## H2* dissociation to 2 H* on Rh(111) + 2.5 Me-amd/nm², 1.57 nm² cell, Me-amd: N,N'-dimethylacetamidinate
harmonic transition-state theory on r2SCAN+rVV10//rev-vdW-DF2 results
remark: the same calculation in rev-vdW-DF2 missed its lab check on clean surfaces' barriers; the slab's lower magnetic state isn't used
log10 of the backward rate constant in s⁻¹ (300 °C, per site at unit coverages): 7.1
log10 of the reaction probability per collision from the gas (300 °C, if the layer doesn't block it): 0.0

## SiH4* dissociation into SiH3* + H* on the Ru(10-15) surface at an acac coverage of 1.8 nm⁻², 1.69 nm² cell, acac: acetylacetonate
harmonic transition-state theory on RPBE//rev-vdW-DF2 results
log10 of the backward rate constant in s⁻¹ (300 °C, per site at unit coverages): 11.7
log10 of the reaction probability per collision from the gas (300 °C, if the layer doesn't block it): 0.0